First-principles data

Crystal; Symmetry; System; Method; Remark; ¹⁴N HFC principal value Aii (lowest in magnitude) [MHz]; ¹⁴N principal hyperfine coupling constant (middle by magnitude) [MHz]; ¹⁴N HFC tensor principal value of greatest magnitude [MHz]; Core spin-polarisation contribution to the ¹⁴N Fermi contact term [MHz]
beta-Si3N4; -; B–vacancy defect pair (B_{Si}–v_{N}), charge +1, spin 1/2, on the N site with 3 Si at a mean 1.73 Å, about Cs symmetry, nucleus: N with 3 Si at 1.73 to 1.75 Å, 3.36 Å from the atom with the most spin, mean of 2 alike; DFT-HSE06; this charge is never the stable one; 0.17; 0.18; 2.97; -0.79
wurtzite GaN; -; B–vacancy defect pair (B_{Ga}–v_{Ga}), charge -2, spin 1/2, about C1 symmetry, nucleus: N with 1 B at 1.60 Å and 2 Ga at 1.99 to 2.00 Å, with the most spin; DFT-HSE06; -; -1.60; -2.65; 117; -40.7
wurtzite AlN; P63mc; substitutional Si on the N site (Si_{N}), charge 0, spin 1/2, about C1 symmetry, nucleus: N with 4 Al at 1.88 to 1.91 Å, 3.13 Å from the atom with the most spin, mean of 2 alike; DFT-HSE06; -; 9.77; 9.82; 21.2; -3.62
sinoite (Si2N2O); -; N–H defect pair (N_{O}–H_{i}), charge +1, spin 1/2, about Cs symmetry, nucleus: N with 1 H at 1.03 Å and 2 Si at 1.78 Å, part of the defect and with the most spin; DFT-HSE06; -; -9.04; -9.28; 88.2; -32.5